ZnCrO2 [Cmmm, orthorhombic] by AM05 (remark: doubtful: it includes the strain energy of another functional's geometry) → formation energy -1.20 eV per atom
M'-LuTaO4 [P2/c] by optPBE-vdW (remark: doubtful: it includes the strain energy of another functional's geometry) → formation energy -3.47 eV per atom
Sn4SSe2Te [P4/mmm, tetragonal] by GGA-PBEsol → formation energy -0.38 eV per atom
half-Heusler MgPtSn by SCAN+rVV10 → formation energy -0.87 eV per atom
SrCuInS3 [Cmcm, orthorhombic] by MACE-MPA-0+D3(BJ) (machine-learned potential) → formation energy -1.10 eV per atom
FeIr3 [I4/mmm, tetragonal] by LDA (remark: doubtful: it includes the strain energy of another functional's geometry) → formation energy -0.01 eV per atom
La3Rh2InGa2 [Amm2, orthorhombic] by PET-OMAD-S (machine-learned potential) → formation energy -0.70 eV per atom
AlSbSe4 [C2/m] by rVV10 → formation energy -0.34 eV per atom
LaYIn2O6 [P4/mmm, tetragonal] by GGA-PBEsol → formation energy -2.15 eV per atom
ReNi4 [I4/m, tetragonal] by rMS-RPBEl → formation energy -0.04 eV per atom
Ca2MnMoO6 [I4/m] by MS0 (remark: doubtful: it includes the strain energy of another functional's geometry) → formation energy -2.58 eV per atom
Cu5InF8 [R-3m, rhombohedral] by SevenNet-l3i5 (machine-learned potential) → formation energy -1.35 eV per atom